Computed values

tetragonal Ir8Li3ZnGe4 (I4/mmm) by PBEsol -> volume 13.1 Å³/atom
triclinic C7H8O2Te (P-1) by r²SCAN+D3(BJ) -> volume 10.6 Å³/atom
NbPdSi (Pnma), +2% uniaxial strain along [100] by r²SCAN+D3(BJ)+SOC -> volume 14.9 Å³/atom
orthorhombic Co2O3 (cobalt(III) oxide) (Cmcm) by PBEsol (remark: not the ground state) -> volume 8.4 Å³/atom